DFT results

| Crystal | System | Method | Remark | Free-surface segregation energy from its most stable form, off the lattice sites beside an empty Co site, in bulk CoSi2 (negative if bound) (solute on the CoSi2 fracture surface) [eV] |
|---|---|---|---|---|
| Mo substituting for Co at the coincidence interface of Si-terminated CoSi2(111) with two sheets of graphene | one solute atom per 1.10 nm², matched at 3:7 surface cells, rotated by 10.9°, graphene strained by 0.1% and 0.1% | r²SCAN+rVV10 | not checked against measurements; an idealized interface, with no sites tried inside the graphene; a lower, rearranged form isn't counted | -0.70 |